Simulation summary

compound, symmetry, system, functional, DOS at EF [states/(eV atom)]
CoSi, P213, "randomly placed B atoms on Si sites, 3.1 per 100 lattice sites, or 6% of the Si sites, begun with parallel moments", PBEsol, 0.45